Calculated properties

Within r2SCAN, a Ga atom (bonded to 4 O; 3.41 Å from the defect) at interstitial H (charge -1; as H on metal; nearest metals Ga at 1.6 Å, Ga at 3.3 Å, Ga at 3.4 Å, Ga at 3.5 Å and Ga at 3.5 Å) in amorphous Ga-Zn-O with Ga:Zn = 2:1 (remark: not checked against measurements; a learned potential made the glass; usually not the lowest form at this charge; without the cell's charged background, about 0.2 eV higher per unit of positive charge; with the core hole its sign may differ) is found to have an initial-state Ga 1s core-level binding energy shift relative to the Ga average in the defect-free film of 0.04 eV and a Ga 1s binding energy shift in the initial-state approximation, relative to the same atom without the defect of -0.18 eV.
Within r²SCAN with semicore states, an O atom (bonded to 4 In at 2.10 to 2.32 Å) in amorphous In2O3 (defect-free, quenched sample 5) (remark: such values missed their lab check; a learned potential made the glass) is found to have an oxygen-17 quadrupolar coupling C_Q of 2.78 MHz.
V_O in a-In-Sn-Zn-O (In:Sn:Zn = 4:1:1) (EF − E_CBM = 0, Δμ = 0 with respect to ½O2) was studied in DD-PBE0 (remark: a learned potential made the glass; not checked against measurements), where its std. dev. of formation energy over sites, q = +2 equals 0.63 eV.
Co on Si's site in zinc-blende SiGe (F-43m) (an ordered alloy, charge 0, spin 1/2, about C3v symmetry, nucleus: Ge with 4 Si at 2.39 to 2.40 Å, 6.05 Å from the atom with the most spin, mean of 3 alike) was studied in HSE06 (remark: may be spin-contaminated; the isotropic part lacks core polarization), where its isotropic hyperfine coupling A_iso of the ⁷³Ge nucleus equals -5.22 MHz and its ⁷³Ge anisotropic hf coupling A_aniso (A∥ = A_iso + 2A_aniso) equals -0.65 MHz.
Within r²SCAN ΔSCF on r²SCAN+rVV10 geometries, a C atom (bonded to H and 2 C) of intact adsorbed HfCp2Me2 on clean (0001) surface of ruthenium (θ = 0.99 nm⁻²) (remark: its lab check passed, but had no case like this; partly dissociated, with a bond stretched by over 18%) is found to have a BE(C 1s) relative to the Fermi edge with single-line experimental calibration of 284.20 eV.
the gas-phase ligand exchange Nb((CH3)3CN)(N(CH3)2)3 + SiH(CH3)3 → NbH((CH3)3CN)(N(CH3)2)2 + Si(CH3)3(N(CH3)2) was studied in ωB97X-D3(BJ), where its Nb–N bond distance (reacting bond, first reactant) equals 2.00 Å, its Nb–N Mayer bond order in the first reactant (reacting bond) equals 0.85, its Nb Hirshfeld charge (first reactant) equals 0.78 e, its d(Si–H) of the reacting bond in the second reactant equals 1.49 Å, its MBO of the reacting Si–H bond in reactant 2 equals 0.94 and its Hirshfeld (stockholder) charge of silicon in the second reactant equals 0.36 e.
Within HSE06, silicon at the antimony position in ordered AlSb0.75As0.25 (P-43m) (chemically ordered alloy) (remark: spin-orbit coupling matters here, and is left out; may be too deep; not checked against measurements) is found to have an acceptor level (0/1-) above Ev of 0.19 eV and an acceptor level (0/1-) below Ec of 1.24 eV.
Si-C bond rupture in the SiF3-CH2F model cluster by acid hydrolysis with H3O⁺(aq), representing a pristine or plasma-processed low-k film (associative pathway, 3 additional explicit waters, etchant concentration 1 mol/L) was studied in ωB97M-V/C-PCM//B3LYP-D4 (remark: this method missed its lab check; probably too high, as the hydronium must stay beside the bond), where its ΔG of the reactant complex vs. separated reactants (25 °C) equals 40.0 kJ/mol, its relative free energy ΔG of the adduct IM1 at 25 °C (separated reactants taken as zero) equals 60.9 kJ/mol, its ΔG‡ of TS2 (2 H transfers) measured from the separated reactants at 25 °C equals 75.8 kJ/mol, its ΔG of the second intermediate vs. separated reactants (adduct, 25 °C) equals 72.0 kJ/mol, its Gibbs energy of the third transition state relative to the separated reactants (Si-O forms, Si-C breaks and H transfer, 25 °C) equals 187.0 kJ/mol and its ΔG of the product complex vs. separated reactants (25 °C) equals -59.5 kJ/mol.
A C atom (bonded to 3 H and N; C-N 1.47 Å; one of 9 alike) of intact adsorbed Ta(NMe2)5 on beta-Si3N4 (0001) (clean surface) (θ = 0.67 nm⁻²) was studied in r²SCAN ΔSCF on r²SCAN+rVV10 geometries (remark: its lab check passed, but had no case like this; the surface is metastable, as it has a lower form; at best metastable, as a reacted form is lower), where its C 1s core-level binding energy (CLBE, from the surface's pre-adsorption vacuum level, aligned to one measured peak) equals 291.61 eV.
Within LAK + Landauer transport, Ni on the Al site at the (112)[1-10] symmetric tilt grain boundary of θ-CuAl2 (with 1.21 solute atoms per square nanometre) (remark: the same calculation in r2SCAN missed its lab check on pure metals' clean boundaries; may include another fault beside the boundary; a lower structure may exist; may not be converged) is found to have a solute-induced increase in specific grain boundary resistance of 0.114 fΩ m², an AR of 0.726 fΩ m², a mean reflection coefficient for electrons of 41.4 % and a Landauer G/A of 0.5705 ×10¹⁵ S/m².
Oxygen at the nitrogen position complexed with sulfur at the nitrogen position in cubic boron nitride (charge 0, Cs symmetry, atom: the defect's O, with 3 B as neighbours) was studied in r2SCAN, where its on-site IFC along the stiffest principal axis (rest of the lattice fixed) equals 38.3 eV/Å², its on-site force constant along the intermediate principal axis (all other atoms fixed) equals 33.2 eV/Å² and its minimum principal value of the onsite force-constant tensor Φii (all other atoms clamped) equals 14.7 eV/Å².
a free-standing (100) slab of cubic (Fm-3m) ZrO2 with 6 cation layers (2 H2O adsorbed on each surface per 26 Å² cell) was studied in LDA on r²SCAN+rVV10 geometries (remark: not checked against measurements), where its relative energy of the parent bulk polymorph, referenced to bulk monoclinic P21/c equals 94.9 meV per cation.
water-induced Ge–H bond rupture in Ge(GeH3)(SiH3)2–H, a cluster model for SiGe, in aqueous solution (3 additional explicit water molecules, pure water, direct pathway without an adduct) was studied in LC-ωPBE-D3(BJ)/SMD//B3LYP-D4 (remark: this method missed its lab check; ωB97M-V's barriers for Ge and SiGe are far above those from measured etch rates), where its Gibbs free energy barrier at 25 °C (largest rise from the reactants or any preceding minimum) equals 197.0 kJ/mol and its log₁₀(k_TST/s⁻¹) per bond (pure H₂O, 25 °C) equals -21.7.
Within r²SCAN+rVV10//rev-vdW-DF2, the reaction Mo(PhEt)2* → Mo(PhEt)* + PhEt* on Mo(110) precovered with 4.6 NH per nm² (1.75 nm² cell, PhEt: ethylbenzene) (remark: the same calculation in rev-vdW-DF2 missed its lab check on clean surfaces' barriers; the path may rise further; any barrier to entering the layer is left out; only an estimate, as no saddle converged) is found to have a transition-state energy relative to the gas-phase reactant of -0.45 eV.
Within rev-vdW-DF2, the elementary step WBr5(ads) + H(ads) → WBr4(ads) + HBr(ads) on tetragonal WSi2(112) (Si termination) precovered with 7.2 H nm⁻² (supercell area of 1.24 nm²) (remark: this method missed its lab check on clean surfaces' barriers; the barrier may be too high, as the path starts above the reactants' lowest state; the layer rearranges into a higher form than its reference, and a lower one may exist) is found to have a coverage-induced shift of the transition-state energy from its clean-surface value, both relative to the gas phase of 2.06 eV.
Within DD-RSH-CAM, rhodium at the niobium position in ferroelectric lithium niobate (remark: less sure for a partly filled d or f shell; a lower state may be missing) is found to have a triple acceptor level (2-/3-) above Ev of 4.97 eV and a triple acceptor level (2-/3-) below Ec of 1.22 eV.